formula	space group	system	functional	remark	calculated band gap [eV]	experiment
YAg2Zn2	I4/mmm	(110) biaxial strain, ε = -2.4%	r2SCAN-L	-	0.0	-
Cu2SnS3	Imm2	(001) biaxial strain, ε = +2%	HSE06	doubtful	0.6	-
Ag3SO4F	P-43m	pressurized to 8 GPa	HISS	-	3.5	-
IrSi2	Fm-3m	-	LDA	-	0.0	-
n = 2 Ruddlesden–Popper Sr3Ti2O7	-	-	AK13	-	2.4	band gap = 3.2 eV (layered perovskite)
CuNbO3	C2/m	(001) biaxial strain, ε = -1%	r2SCANh	-	2.1	unstrained CuNbO3 (C2/m): band gap = 2.0 eV (approximate value)
CSe2	Pa-3	-	HSE06+D3	-	3.5	-
ordered Hg0.8Zn0.2S0.4Te0.6	R3m	-	PBE0	-	0.5	-
Sc2CoAg	P4/mmm	pressurized to 1.5 GPa	HSE06	-	0.0	-
In2Ga2NSb3	P3m1	shear strain of +2.4% between the [11-20] and [0001] directions	HSE06	-	0.0	-
W2RuPt	I4/mmm	-	LDA	-	0.0	-
RuNi3Si8	Pm-3m	(001) biaxial strain, ε = +1.6%	PBEsol	-	0.0	-
TiS2	C2/m	using the ZrS2 cell parameters	GW (G0W0 from r2SCAN)	-	1.1	unstrained TiS2 (1T, P-3m1): band gap = 0.17 eV
NaLiH4O2BrI	Pm	-	HSE06	-	4.9	-
AgCu2Sn2	P-6m2	on the lattice of PdCu2Sn2	HSE03	-	0.0	-
Ca3Zn3BiAs2H3	R3	-	DD-RSH-CAM	-	1.9	-
A-type Y2O3	-	-	HSE06	-	5.7	Y2O3 (Ia-3): band gap = 5.6 eV (approximate)
Hf3TeSe	Cmcm	-	SCAN+rVV10	-	0.0	-
Al3NP2	P3m1	pressurized to 10 GPa	r2SCAN	-	0.7	-
NiInCu2	I-4m2	-	HISS	-	0.0	-
Cd3Mg3Se5Te	P3m1	-	HSE06	-	1.8	-
PdAu2Zn2	R-3m	pressurized to 1.5 GPa	LAK	-	0.0	-
Ti3Cd	P63/mmc	-	PBEsol	-	0.0	-
LuPd2Sn	Fm-3m	-	HSE06	-	0.0	band gap = 0 eV (BiF3 type, a metal, no gap)
stannite-type Cu2ZnSnSe4	-	-	HSE06	-	0.6	Cu2ZnSnSe4 (kesterite, I-4): band gap = 1.05 eV (direct, at zone centre, diffuse reflectance and transmission)
BeZn4S4Te	R3m	uniaxial strain ∥ [11-20]: -3.6%, transverse dimensions constant	r2SCAN	-	0.5	-
Ga3Al2P2Sb3	R3m	+1% biaxial strain in the (0001) plane, other dimensions held	LDA	doubtful: the gap is so narrow that the bands may be crossed or inverted	0.1	-
delafossite AgInO2	R-3m	(11-20) biaxial strain, ε = -0.8%	HSE06	-	1.7	unstrained AgInO2 (α, delafossite, R-3m): band gap = 1.9 eV
Ag2CuPbTe4	I-42m	-	HSE06	-	0.0	-
Ga3PN2	Cmc21	using the Ga3AsN2 cell parameters	PBEsol	-	1.5	-
BaRuCoAs2	I-4m2	-	PBEsol	-	0.0	-
ScBiS3	R3c	-	revPBE0	-	3.2	-